Simulation summary

Crystal	Symmetry	Theory	Remark	Result
Sr₂CuN₂	I4/mmm, no. 139	WC	-	mean density of states in a window of roughly ±0.2 eV centred on E_F 0.763 states/eV per atom
Mg2Nb2O7	C2/m	PBEsol	without LO-TO splitting	maximum zone-center phonon frequency (no LO-TO splitting) 909 1/cm
ZrWSe₂Te₂	P-6m2, no. 187	rVV10+SOC	-	calculated VBM–CBM gap 0.00 eV
La4Hg3Ga	R-3m	PET-OMAD-S (machine-learned potential)	-	E_f -0.66 eV/atom